{"formula": "AgCu2", "sg": "I4/mmm", "case": "(110) surface, 9.6 Å film", "xc": "WC", "DOS within ~0.2 eV of EF [states/eV per atom]": 0.268}
{"formula": "La8AgCu2(110)", "sg": "C2/m, no. 12", "case": "14.8 Å thick layer", "xc": "r2SCAN+SOC", "DOS within ~0.2 eV of EF [states/eV per atom]": 1.105}
{"formula": "Y2CuAs2(11-20)", "sg": "P6_3/mmc, no. 194", "case": "6.1 Å thick layer", "xc": "DFT (PBEsol)", "DOS within ~0.2 eV of EF [states/eV per atom]": 0.417}
{"formula": "AgCu(11-20)", "sg": "R-3m, no. 166", "case": "5.5 Å thick layer", "xc": "rMS-RPBEl", "DOS within ~0.2 eV of EF [states/eV per atom]": 0.354}
{"formula": "Ca2CuFeO3S(100)", "sg": "P4/nmm, no. 129", "case": "7.5 Å thick layer", "xc": "DFT (PBEsol)", "DOS within ~0.2 eV of EF [states/eV per atom]": 0.275, "DOS spin polarization near EF [%]": -49.94, "maximum local spin moment [μ_B]": 3.493}
{"formula": "Ba3Sr2Pt", "case": "(100) slab, ca. 9 Å thick, in the ordered crystal's own setting, outermost Ba sites occupied by Rb", "xc": "DFT (r2SCAN)", "DOS within ~0.2 eV of EF [states/eV per atom]": 0.904}
{"formula": "LaScC(010)", "sg": "Pmmn, no. 59", "case": "18.3 Å thick layer", "xc": "vdW-DF3-opt1", "DOS within ~0.2 eV of EF [states/eV per atom]": 1.032}
{"formula": "Y2Hf2N3(010)", "sg": "C2/m, no. 12", "case": "6.7 Å thick layer", "xc": "DFT (r2SCAN)", "DOS within ~0.2 eV of EF [states/eV per atom]": 0.452}